First-principles data

[r2SCAN with HSE06's shift] melt-quenched amorphous TiSiOx (Ti:Si = 53:47) (remark: a learned potential made the glass): calculated Tauc band gap = 4.494 eV, RI at 633 nm = 1.868
[r2SCAN with HSE06's shift] melt-quenched amorphous aluminum silicon oxynitride (Al0.59Si0.41O1.415N0.193) (remark: a learned potential made the glass): calculated Tauc band gap = 5.676 eV, RI at 633 nm = 1.638
[r2SCAN with HSE06's shift] melt-quenched amorphous Se0.41Ge0.25As0.2In0.14 (remark: a learned potential made the glass; this method failed a lab check: Tauc gap, between like materials): calculated Tauc band gap = 0.841 eV
[r2SCAN with HSE06's shift] amorphous La59Hf41 oxynitride with 28% N (remark: a learned potential made the glass): calculated Tauc band gap = 3.492 eV, RI at 633 nm = 2.278